[HSE06@PBE] GeBi2Sb2Te7 (P-3m1), -2.4% biaxial strain in the (0001) plane: calculated band gap = 0.41 eV
[optB88-vdW] CdAg (Pm-3m): density of states within about 0.2 eV of the Fermi level = 0.256 states/eV per atom, mean Fermi velocity = 15.73 10⁵ m/s, shear modulus (Hill average) = 14.30 GPa, Young's modulus (Hill average) = 40.27 GPa, elastic constant C11 = 74.25 GPa, elastic constant C12 = 72.01 GPa